Simulation summary

With WC, we obtain for a neutral Se vacancy (VSe) (next to 5 Ca and 1 Sc) in tetragonal CaScSe₂ [P4/nmm, tetragonal] (32-atom cell) an average DOS within approximately ±0.4 eV of the Fermi level of 0.429 states/eV per atom.

Calculations on orthorhombic Sn₂Pb₃STe₄ [Imm2, orthorhombic] with mBJ yield a strong optical absorption onset E_onset at 10 μm⁻¹ of 1.323 eV, a spectral reflectance at 589 nm of 59.11 %, an index of refraction at 589 nm of 5.000, a k at 589 nm of 3.593, an index of refraction at 193 nm of 1.231 and a k at 193 nm of 1.715.